adsorbate-free Rh (111) facet, surface Rh atom (bonded to 9 Rh, and to Cl of the adsorbate; level with the adsorbate-free surface's top heavy atom; one of 4 alike) beside intact adsorbed WOCl4, θ = 1.01 nm⁻²
functional: r2SCAN ΔSCF on r2SCAN+rVV10 geometries
remark: its lab check passed, but had no case like this; partly dissociated, with a bond stretched by over 18%; at best metastable, as a reacted form is lower
binding energy of the Rh 3d5/2 photoemission line (zero at the Fermi level, calibrated using one measured line): 306.84 eV
XPS chemical shift of Rh 3d5/2 from the substrate component: -0.38 eV
initial-state contribution to the substrate-referenced rhodium 3d5/2 binding-energy shift: -0.45 eV
relaxation contribution to the Rh 3d5/2 chemical shift with respect to the substrate peak: 0.07 eV